Formula & Symmetry & System & Theory & Result \\
\hline
CoCuSi2 & Pmn21 & - & rSCAN & density of states within about 0.2 eV of the Fermi level 0.339 states/eV per atom \\
Al2InN3 & No. 9 & (010)-plane biaxial strain: -1.5% & PBEsol & longest distance from N to its first shell of neighbours 2.159 Å; strain normal to the (010) plane 1.098 % \\